First-principles data

At the MACE-MPA-0 (machine-learned potential) level, Cr2LaBO6 in R32, #155 (+0.75% shear strain between [1-100] and [0001]) shows an elastic strain energy of 0.063 meV/atom and a shearing stress of 0.242 GPa. According to PBE, Na4B2O5 in C2/c, #15 (-1% biaxial strain in the (100) plane) has an elastic strain energy of 0.752 meV/atom and an average in-plane normal stress (+ tensile, − compressive) of -0.816 GPa. According to PBE+D3(BJ), Ga3InSe4 in P3m1, #156 (+1.2% uniaxial strain along [11-20]) has an elastic strain energy of 0.835 meV/atom and a uniaxial normal stress (compression negative) of 0.867 GPa. According to PET-MAD-S 1.6 (machine-learned potential), GaAl3N4 in Pm (-1% uniaxial strain along [100]) has an elastic strain energy of 1.109 meV/atom and a uniaxial normal stress (compression negative) of -3.307 GPa.